1. K2CaHgBr6 [R3]: r2SCAN+rVV10 ab-plane hole mass 2.6 m0, m_h* (∥ c) 1.3 m0
2. Li4Y3US8 [R-3m]: DFT (r2SCAN) electric field gradient (EFG) V_zz at yttrium nuclei 1.18 ×10²¹ V/m², electric field gradient asymmetry η at the yttrium nucleus 0.09
3. ScMg3Rh4 [R-3m]: DFT (r2SCAN) plasma frequency 5.92 eV, square root of the mean-square Fermi velocity 6.97 ×10⁵ m/s, ρ_0 × λ 10.0 ×10⁻¹⁶ Ω m², minimum plasma frequency 5.67 eV, largest principal value of ω_p 6.04 eV, product of bulk resistivity and mean free path (ρ_0λ) along the optimal axis 9.66 ×10⁻¹⁶ Ω m²
4. Ni9In2Ga [P4/mmm]: DFT (r2SCAN) net spin moment 0.23 μ_B/atom
5. AgMnTiS4 [Imma]: hybrid DFT (HSE06) computed E_g (one spin channel) 0.88 eV
6. K6Cd2O5 [Cm]: r2SCAN shifted to the HSE06 gap n (λ = 589 nm, E at 47° to c) 1.76, refractive index n_b at 589 nm 1.91, refractive index for 589 nm light polarised at an angle of 37° to the a-axis 1.96
7. NaAg2IrCl6 [R-3]: DFT (r2SCAN) E_form -0.94 eV/atom
8. V6GaAs [Pm-3]: DFT (r2SCAN) Fermi-level DOS projected onto V 3d orbitals (per eV per V atom) 1.50, Fermi-level DOS projected onto Ga 4s orbitals (per eV per Ga atom) 0.019, Fermi-level DOS projected onto Ga 4p orbitals (per eV per Ga atom) 0.32, Fermi-level DOS projected onto As 4s orbitals (per eV per As atom) 0.014, Fermi-level DOS projected onto As 4p orbitals (per eV per As atom) 0.10